Calculated properties

LaPd5 (space group F-43m), on the lattice of LaCu5 by r2SCAN -> density of states within about 0.2 eV of the Fermi energy 0.708 states/eV per atom, isotropic shear modulus μ (Hill approximation) 75.56 GPa, VRH-averaged elastic modulus E 208.7 GPa, second-order elastic constant C11 368.1 GPa, second-order elastic constant C12 253.7 GPa, second-order elastic constant C44 91.04 GPa
Au2Bi3 (space group P63/mmc) by HSE06 -> second-order elastic constant C33 100.1 GPa, second-order elastic constant C44 3.95 GPa, polycrystalline Poisson's ratio ν (Hill average) 0.466, polycrystalline longitudinal sound velocity 2.572 km/s, vt (polycrystal) 0.652 km/s, Debye temperature ΘD from the average sound velocity 73.61 K